When AgPt6B3 (No. 8) is calculated with r2SCAN, the electric field gradient (EFG) V_zz at silver nuclei is 6.55 ×10²¹ V/m² and the η_Q(Ag) is 0.32.
When ZrBe5 (P6/mmm) is calculated with r2SCAN, the average interband dielectric loss factor ε″ over the 800–2500 nm band is 28.
When Sn2PtNiLa (No. 129) is calculated with r2SCAN, the worst-axis ρ_0λ is 17.6 ×10⁻¹⁶ Ω m².
When TaNiPd (Cmcm) is calculated with r2SCAN, the number of electrons in occupied 5d states per Ta atom is 4.0, the band center ε_5d − E_F of occupied Ta states is -2.91 eV, the number of electrons in occupied 3d states per Ni atom is 8.8, the band center ε_3d − E_F of occupied Ni states is -2.30 eV, the number of electrons in occupied 4d states per Pd atom is 9.2 and the band center ε_4d − E_F of occupied Pd states is -3.68 eV.